DFT results

| crystal | method | remark | result |
|---|---|---|---|
| MoSi2 on a Si(001) substrate, with Ir segregation | r²SCAN with HSE06 band edges | this method failed its lab check | electron barrier 0.63 eV; hole barrier 0.49 eV |
| amorphous Al0.5Zr0.5O1.5N0.17/GaN insulator-semiconductor interface | r²SCAN with hybrid band edges | a learned potential made the glass; this method failed a lab check: barrier for electrons | electron barrier 1.682 eV |